DFT results

Task: estimate the RPBE-D3//r2SCAN+rVV10 result for AlCl3 adsorbed on hydroxylated monoclinic HfO2(-111), with 2.3 terminal OH, 2.3 bridging OH and 2.3 H2O per nm² (coverage 0.76 per nm², intact) (remark: not checked against measurements; a bond of the surface opens).
Answer: adsorption energy referenced to half a gas-phase Al<sub>2</sub>Cl<sub>6</sub> molecule -1.69 eV

Q: What does ωB97M-V//r2SCAN+rVV10 give for AlMe3 adsorbed on α-cristobalite SiO2(101) with 4.9 F per nm² (coverage 0.61 per nm², intact) (remark: not checked against measurements)?
A: The E(adsorbate/surface) − E(surface) − ½E(Al2Me6) is -0.04 eV.

Task: estimate the rev-vdW-DF2//r2SCAN+rVV10 result for AlMe2Cl adsorbed on a free sheet of graphene (coverage 0.77 per nm², intact) (remark: not checked against measurements).
Answer: adsorption energy relative to half a free dimethylaluminum chloride molecule, [AlMe2Cl]2 0.16 eV

Task: estimate the RPBE//r2SCAN+rVV10 result for the reaction GaCl(g) → GaCl* (adsorption of a growth species) on clean Si(001)-2×1 whose outermost atomic layer is Ge (2.36 nm² cell) (remark: not checked against measurements).
Answer: adsorption energy E<sub>ad</sub> (more negative means stronger binding) -0.53 eV

Task: estimate the HSE06-D3//r2SCAN+rVV10 result for AlMe2Cl adsorbed on bare tetragonal SrTiO3(001), SrO-ended (coverage 0.83 per nm², intact) (remark: not checked against measurements; the real surface's reconstruction is left out).
Answer: adsorption energy relative to half a free dimethylaluminum chloride molecule, [AlMe2Cl]2 -3.22 eV

Task: estimate the RPBE-D3(0) on r2SCAN+rVV10 geometries result for one H2O molecule on free-standing monolayer h-BN with a four-atom hole (one N and its three neighbours) whose 6 rim atoms are replaced by O (remark: r2SCAN+rVV10 missed its lab check on the few such cases measured).
Answer: energy of the physisorbed state relative to the separated adsorbate and surface -0.390 eV

Task: estimate the rev-vdW-DF2 result for Si adsorbed on Ru(0001) (1.7 Si atoms/nm², most stable site) (remark: this method missed its lab check on pure metals).
Answer: adsorption energy (Si taken from solid Si, negative if exothermic) -0.99 eV

Q: What does r2SCAN+rVV10 give for the reaction GaCl(g) → GaCl* (adsorption of a growth species) on H-terminated AlN(0001)-(2×2) with N adatoms (1.00 nm² cell) (remark: not checked against measurements; a bond of the slab itself opens)?
A: The adsorption energy E<sub>ad</sub> (more negative means stronger binding) is -1.28 eV.

Task: estimate the rev-vdW-DF2//r2SCAN+rVV10 result for the reaction AlCH3(g) → AlCH3* (adsorption of a growth species) on clean GaN(0001)-2×2 with Ga adatoms (1.05 nm² cell) (remark: not checked against measurements).
Answer: adsorption energy E<sub>ad</sub> (more negative means stronger binding) -2.73 eV

Task: estimate the ωB97M-V//r2SCAN+rVV10 result for AlCl3 adsorbate on Si(110) with a complete Si–H termination layer (coverage 0.80 per nm², intact) (remark: not checked against measurements).
Answer: adsorption energy referenced to half a gas-phase Al<sub>2</sub>Cl<sub>6</sub> molecule 0.00 eV

Task: estimate the RPBE-D3//r2SCAN+rVV10 result for AlMe3 adsorbed on Ge(100)-(2×1), with one SH and one H on each dimer, and every SH on the same side of the row (coverage 0.78 per nm², intact) (remark: not checked against measurements; at best metastable, as a reacted form is lower in r2SCAN+rVV10).
Answer: E(adsorbate/surface) − E(surface) − ½E(Al2Me6) -0.31 eV

Task: estimate the BEEF-vdW on rescaled rev-vdW-DF2 geometries result for P adsorbed on Cu(110) (1.8 P atoms/nm², most stable site) (remark: the same calculation in rev-vdW-DF2 missed its lab check on pure metals).
Answer: adsorption energy of P relative to gas-phase PH<sub>3</sub> − 3/2 H<sub>2</sub> (negative = exothermic) -1.00 eV